We ran DFT-r2SCAN on RhCoY4 (C2/c, monoclinic) and found that its net magnetization is 0.014 T and its electron spin polarisation at ε_F is -8 %.
We ran DFT-r2SCAN on FeRh4CuGa2 (P4/mmm) and found that its net magnetization is 0.54 T and its electron spin polarisation at ε_F is -23 %.
We ran r²SCAN+rVV10 on Cs3Ce2PuTe6 (C2/m) and found that its net magnetization is 0.16 T.
When Pu3BiK4Se8 (R-3m, rhombohedral) is calculated with r²SCAN+rVV10, the net magnetization is 0.36 T.
When ScMgZrCu (P4mm) is calculated with DFT-r2SCAN, the net magnetization is 0.049 T and the electron spin polarisation at ε_F is -28 %.
We ran r²SCAN+U on LiTl4Ni4O12 (P1) and found that its net magnetization is 0.26 T.
We ran DFT-r2SCAN on Al3Cr2Mo4C3 (C2/c, monoclinic) and found that its net magnetization is 0.29 T and its electron spin polarisation at ε_F is 0.0 %.
When Fr2CrCl5·4H2O (C2/c) is calculated with r²SCAN+U, the net magnetization is 0.093 T.
When Mn8Ca6Sr2O21 (P1, triclinic) is calculated with r²SCAN+U, the net magnetization is 0.79 T and the electron spin polarisation at ε_F is 100 %.
We ran DFT-r2SCAN on La2Y3Co2 (C2/m) and found that its net magnetization is 0.025 T and its electron spin polarisation at ε_F is -9 %.
When V2ZrCaO7 (C2, monoclinic) is calculated with r²SCAN+U, the net magnetization is 0.15 T.
When Pt4PdRh3 (I4/mmm, tetragonal) is calculated with DFT-r2SCAN, the net magnetization is 0.40 T and the electron spin polarisation at ε_F is 17 %.